Computed values

We ran vdW-DF-C09 on LaMnAsBi (I4/mmm) (remark: doubtful: it includes the strain energy of another functional's geometry) and found that its formation energy from the elements is -0.59 eV/atom.
We ran GGA-PBEsol on RbCl (Pm-3m) (-1.2% biaxial strain in the (110) plane) and found that its total energy per atom referenced to zero strain is 1.226 meV atom⁻¹ and its mean in-plane stress σ_∥ (positive = tensile) is -0.505 GPa.